DFT results

Calculations on the cleavage of the Si-N bond in Si(NH$_{2}$)$_{2}$(OH)-NHSiH$_{3}$ (Si3N4 cluster model) by aqueous HF in the presence of acetic acid (3 further explicit waters, etchant at 1 mol/L, its parts already together, associative path) with ωB97M-V/SMD//B3LYP-D4 (remark: this method missed its lab check) yield a ΔG(separated reactants → adduct Int4) at 25 °C of -72.3 kJ/mol, a relative Gibbs free energy of TS5 (2 H transfers, 25 °C, separated reactants = 0) of -46.5 kJ/mol, a Gibbs energy change from the separated reactants to the fifth intermediate (adduct) at 25 °C of -89.7 kJ/mol, a Gibbs energy of the sixth activated complex (Si-N cleavage) minus the summed Gibbs energies of the isolated reactants at 25 °C of -75.5 kJ/mol and a Gibbs free energy of the product complex relative to the separated reactants at 25 °C of -109.3 kJ/mol.
Calculations on the reaction of H$_{3}$PO$_{4}$ with Ge(OH)F$_{2}$–OSiH$_{3}$ (model compound for oxidized SiGe) that cleaves the Ge–O linkage in aqueous solution (3 further explicit waters, etchant at 1 mol/L, associative path) with r2SCAN-D4/SMD//B3LYP-D4 (remark: this method missed its lab check) yield a ΔG(separated reactants → adduct Int4) at 25 °C of -11.2 kJ/mol, a Gibbs free energy of the fifth transition state (Ge–O bond cleavage) relative to the separated reactants at 25 °C of 4.8 kJ/mol and a Gibbs free energy of the product complex relative to the separated reactants at 25 °C of -6.7 kJ/mol.
With ωB97M-V/C-PCM//B3LYP-D4, we obtain for Ge-Si bond oxidation in an aqueous medium with H$_{2}$O$_{2}$ as the oxidizing agent (SiGe represented by a Ge(OH)F$_{2}$-SiH$_{3}$ cluster) (3 further explicit waters, etchant at 1 mol/L, multistep oxidation) (remark: this method missed its lab check) a Gibbs energy of the fourth intermediate relative to the separated reactants (with the bond broken and nothing in its place, 25 °C) of -50.8 kJ/mol and a Gibbs free energy of the product complex relative to the separated reactants at 25 °C of -425.9 kJ/mol.
Calculations on Ge–N bond cleavage in GeF$_{3}$-NHGe(OH)$_{3}$ (a cluster model of an oxidized germanium nitride surface) by H$_{3}$PO$_{4}$ in aqueous solution (3 further explicit waters, etchant at 1 mol/L, associative path) with ωB97M-V/SMD//B3LYP-D4 (remark: this method missed its lab check) yield a ΔG(separated reactants → adduct Int4) at 25 °C of -74.2 kJ/mol, a Gibbs free energy of the fifth transition state (Ge–N bond cleavage) relative to the separated reactants at 25 °C of -13.0 kJ/mol and a Gibbs free energy of the product complex relative to the separated reactants at 25 °C of -49.6 kJ/mol.